Task: estimate the r²SCAN result for the (10-11) surface of Ba4TiRu3O12 (space group R-3m) (ending in Ti over Ba, from the bulk band edges).
Answer: electron affinity 2.99 eV

Q: What does r²SCAN give for the random-alloy phase of Mn₀.₇₅Ga₀.₂₅Pd₂ (space group Pnma)?
A: The ⟨dNN(Mn–Mn)⟩ is 3.04 Å, the average first-neighbour Mn–Ga interatomic distance is 3.12 Å, the average first-neighbour Mn–Pd interatomic distance is 2.71 Å, the ⟨dNN(Ga–Ga)⟩ is 3.21 Å and the average first-neighbour Ga–Pd interatomic distance is 2.68 Å.

Task: estimate the r2SCAN with HSE06 band edges result for the silicon self-interstitial in BaSi₇P₁₀ (space group P1) (under the most favorable growth conditions for the defect) (remark: further charges may be stable).
Answer: defect formation energy at mid-gap 1.02 eV

Q: What does r²SCAN give for a complex of a nitrogen vacancy and the hydrogen interstitial in β-Si₃N₄ (remark: v_N–H_i(-4) may not be converged; at or just beyond a band edge in HSE06)?
A: The ε(4−/3−) − Ev is 5.32 eV.